DFT results

Within HSE06, Ni$_2$Pt$_3$Fe in P-1 (remark: doubtful: it includes the strain energy of another functional's geometry) is found to have an energy of formation of -0.37 eV/atom.

Within PBEsol, RuK$_2$Br$_6$ in C2/m is found to have an energy of formation of -1.09 eV/atom.

Within r2SCAN, Rh$_5$Co$_3$Cr in Imm2 (remark: doubtful: the cells may be in different spin or electronic states, so their differences needn't come from the stated change) is found to have an energy of formation of 0.06 eV/atom.

Within r2SCAN, RuCo2Ni3Al6 in Pmm2 is found to have an energy of formation of -0.66 eV/atom.